Task: estimate the r²SCAN result for an O atom (bonded to 2 In and 1 Ga; 3.52 Å from the defect) at interstitial H (charge -1; as a hydroxyl; nearest metals In at 2.5 Å, In at 2.7 Å, Zn at 2.8 Å, In at 2.8 Å and In at 3.1 Å) in low-density amorphous InGaZnO4 (5.24 g/cm³) (remark: such values missed their lab check; a learned potential made the glass; metals trap two of the electrons, and in HSE06 such forms are almost never as stable as charge +1; includes a lasting rearrangement of the glass).
Answer: quadrupole coupling C_Q of ¹⁷O 5.46 MHz and field-gradient asymmetry η 0.33

Task: estimate the ωB97M-V//r2SCAN+rVV10 result for the reaction O-Mo(NtBu)2(NMe2)* + H → O-Mo(NtBu)2* + HNMe2 (ligand's removal by a hydrogen atom; following O-H* + Mo(NtBu)2(NMe2)2 → O-Mo(NtBu)2(NMe2)* + HNMe2; the grafted Mo is bonded to one O of the surface) on α-cristobalite SiO2(101) surface with a single-silanol density of 4.9 nm⁻² (A = 1.63 nm² per surface cell) (remark: not checked against measurements).
Answer: transition-state energy (relative to the separated reactants) -0.59 eV, reverse barrier (from the adsorbed products) 1.88 eV and overall barrier (largest rise from any state to a later one, desorption included) 1.51 eV